Calculated properties

| Compound | Symmetry | System | Functional | Result |
|---|---|---|---|---|
| CaZn | P4/mmm | on the lattice of EuZn | HISS | electronic DOS in a window of about ±0.4 eV centered on the Fermi energy 0.580 states/eV per atom; largest normal-mode wavenumber at the simulation cell's Brillouin-zone center 155.4 1/cm |
| hexagonal ordered Mg$_{0.5}$Zn$_{0.5}$O | P6$_{3}$mc, #186 | - | rigid-ion Morse (force field) | volume per atom 11.9 Å^3/atom |
| orthorhombic ordered GaAs$_{0.4}$Sb$_{0.6}$ | Imm2, #44 | on the lattice of Al5As2Sb3 | PBEsol | frequency of the lowest Γ-point optical mode (negative values denote imaginary frequencies) 48.80 1/cm |
| hexagonal C$_{2}$InMo$_{4}$Zn | P$\bar{6}$m2, #187 | - | LDA | electronic DOS in a window of about ±0.2 eV centered on the Fermi energy 0.554 states/eV per atom |